Simulation summary

According to DFT (PBEsol), NaScBi2O6 in R3, #146 has an energy of formation of -1.8 eV/atom.